Calculated properties

Ba2MnTe3 in Pnma, No. 62 by r2SCAN+rVV10 -> α_a (300 K) 15.8 ppm/K, α_b (300 K) 14.6 ppm/K, α_c(300 K) 14.6 ppm/K
IPr3S8Si2 in C2/c, No. 15 by r2SCAN -> Pr a-axis RMS displacement at 298 K 0.096 Å, rms vibrational amplitude of Pr in the b direction at 298 K 0.095 Å, √⟨u_c²⟩ of Pr at 298 K 0.099 Å, Si a-axis RMS displacement at 298 K 0.093 Å, rms vibrational amplitude of Si in the b direction at 298 K 0.091 Å, √⟨u_c²⟩ of Si at 298 K 0.083 Å